Simulation summary

## (1 1 0)-oriented Fe2Co2Ni surface [I4mm], 6.9 Å film
BEEF-vdW results
DOS near EF (about ±0.2 eV): 1.122 states/eV per atom
degree of spin polarisation around EF: -75.19 %
maximum spin magnetic moment on a single atom: 2.934 μB

## La6NO5 [C2/m], (010) surface, 5.4 Å film
PBEsol results
DOS near EF (about ±0.2 eV): 0.732 states/eV per atom

## Y2Ir4CuP3 [P-4m2], S_P center (4-fold site), 1 in 12
MACE-MPA-0 (machine-learned potential) results
substitution energy: 0.91 eV

## BaMgAg [I4/mmm], (100) surface, 7.1 Å film
HSE06 results
computed energy gap: 0.00 eV

## MnAl [Pmma]
PBEsol results
computed energy gap: 0.00 eV

## (0 1 0)-oriented K2AgVS4 surface [Fddd], 6.4 Å film
PET-MAD-S 1.6+D3(BJ) (machine-learned potential) results
surface energy σ: 0.37 J m⁻²

## YSc3Al4N8 [Cm]
PBEsol results
remark: doubtful
average high-frequency dielectric constant: 8.141
orientationally averaged refractive index in the long-wavelength limit: 2.853

## (0 0 1)-oriented SrPo surface [Fm-3m], 10.1 Å film
revTPSS results
EA: 2.56 eV

## PdN2O6, neutral v_O center (site 1 of 3) in a sheet, 36-atom cell
HSE06 results
z_max − z_min of the atomic positions: 4.421 Å
average outward relaxation of the first-neighbor shell around the defect: 0.024 Å
greatest distance moved by any host atom: 0.133 Å

## Ca2AgGa3Ge4 [P-4m2]
PBEsol+SOC results
DOS near EF (about ±0.4 eV): 0.333 states/eV per atom

## CdAs2 [P21/c], (100) surface, 9.6 Å film
LDA results
computed energy gap: 0.47 eV
expt.: bulk CdAs2 (I4122): band gap = 1.0 eV (298 K)

## (1 0 1)-oriented CoCu8 surface [I4/mmm], 9.7 Å film
PET-OMat-S (machine-learned potential) results
surface energy σ: 1.75 J m⁻²

## Ni2Se3 [R-3c], neutral Se interstitial, 30-atom cell
vdW-DF-cx results
DOS near EF (about ±0.4 eV): 0.637 states/eV per atom

## (0001)-oriented rhombohedral NdOF surface [R-3m], 6.5 Å film
HISS results
E_vac − E_VBM: 7.27 eV

## FePt6Ni5 [Cmmm], neutral v_Pt center (next to 1 Fe, 7 Ni and 4 Pt), 36-atom cell, from the pure elements
HSE06 results
remark: doubtful: it includes the strain energy of another functional's geometry
defect formation energy: 1.92 eV

## Al8SiCN4S2 [Amm2]
PET-OMat-S (machine-learned potential) results
volume per atom: 14.1 Å³ per atom

## CsClF2 [Pnnm], (001) surface, 9.7 Å film
r²SCAN results
EA: 2.74 eV

## (11-20)-oriented beta-SrCN2 surface, 3.9 Å film
HSE06 results
average nearest-neighbor distance: 1.530 Å
film thickness (nucleus to nucleus): 1.993 Å
shortest interatomic distance: 1.222 Å

## (11-20)-oriented KMnVF6 surface [P312], 5.5 Å film
HSE06 results
computed energy gap: 4.21 eV

## (1 0 0)-oriented Zr8Au surface [I4/mmm], 14.3 Å film
LDA results
vacuum work function: 2.94 eV

## Y3NO3 [R-3m], neutral v_Y center (next to 2 N and 4 O), 28-atom cell
HSE06 results
remark: doubtful: the moment doesn't fit the electron count, so bands are partly filled on this k-mesh
computed widest DOS gap near the Fermi level EF: 1.479 eV
computed HOMO-LUMO energy gap ΔEHL: 0.000 eV
net spin magnetisation per cell: 2 μB
maximum spin magnetic moment on a single atom: 0.744 μB

## Ca3ZnO4 [Pmn2_1], neutral Zn_Ca center (site 1 of 2), 32-atom cell
GW (G0W0@PBEsol) results
computed widest DOS gap near the Fermi level EF: 3.676 eV
computed HOMO-LUMO energy gap ΔEHL: 3.676 eV

## Sc4SiPS2, (100)-oriented film, about 10 Å thick, with Lu for the outermost Sc
SOGGA results
vacuum work function: 3.49 eV

## CsCd4P3 [P4/mmm]
r²SCAN results
a: 4.441 Å
unit cell dimension c: 10.71 Å